DFT results

intermetallic Co$_2$NiPt$_2$ in R3m, #160 / PET-OMat-S (machine-learned potential) (remark: without LO-TO splitting) / highest zone-center phonon frequency 217 cm-1
intermetallic Pt$_6$Cu$_8$SnPb in P-1, #2, biaxial ε$_∥$ = -1%, (001) plane / PET-OMat-S (machine-learned potential) / energy relative to the unstrained cell 1.914 meV/atom / mean in-plane stress, positive in tension -2.115 GPa
intermetallic SrLi$_2$Au$_2$Al$_2$ in R-3m, #166 / rev-vdW-DF2 / volume 20.9 Å³/atom
intermetallic Ti$_2$Au$_3$ in Cmcm, #63 / PBEsol / volume 16.6 Å³/atom
indium β-alumina (InAl$_{11}$O$_{17}$), biaxial ε$_∥$ = +2%, (10-10) plane / r²SCAN / lowest optical phonon at the zone centre (negative if imaginary) 36.22 cm⁻¹ / mean electronic relative permittivity 3.068 / long-wavelength refractive index (mean over directions) 1.752
lithium scandium palladium germanide LiScPdGe in P-43m, #215, biaxial ε$_∥$ = -1.5%, (111) plane / PBEsol / volume 15.7 Å³/atom
lanthanum nickel hafnium oxide La$_2$NiHfO$_6$ in R-3, #148 / r²SCAN (remark: not the ground state; doubtful) / hole mass (harmonic mean over directions) 0.986 m_e
RbK2Cu3P2 in R-3m, no. 166, uniaxial ε_[11-20] = +2.25%, ε_⊥ = 0 / PBEsol / hole mass (harmonic mean over directions) 0.783 m_e / energy relative to the unstrained cell 1.690 meV/atom / uniaxial stress, positive in tension 1.018 GPa
CaMgMo2N6 in P1, -1% biaxial strain in the (010) plane / r²SCAN / hole mass (harmonic mean over directions) 1.219 m_e / energy relative to the unstrained cell 1.599 meV/atom / mean in-plane stress, positive in tension -1.639 GPa
SnC in P-4m2 / PBEsol / volume 16.9 Å³/atom
intermetallic MnCo$_7$ in Fm-3m, #225 / PBEsol / volume 10.4 Å³/atom
Ti8PdAuZn2 in I4/mmm / r²SCAN / density of states within about 0.4 eV of the Fermi level 0.655 states/eV per atom